First-principles data

Q: What does r²SCAN+rVV10 give for SrZnSnSe4 in #40?
A: The compression modulus is 37 GPa.

Q: What does DFT-r2SCAN give for Mn6FeZnN2 in #123?
A: The compression modulus is 124 GPa.

Q: What does r²SCAN+rVV10 give for Bi2TeS2 in R-3m?
A: The compression modulus is 34 GPa.

Task: estimate the DFT-r2SCAN result for Co2ZnSi in #123.
Answer: compression modulus 197 GPa